DFT results

When In substituting for Zn in monoclinic Zn3TeS2 (Cc, #9) is calculated with derived from HSE06, and from the study of a defect (r2SCAN, against HSE06's band edges, with one trapped carrier's self-interaction removed), the formation energy of the ionised donor at the conduction-band bottom is 1.84 eV.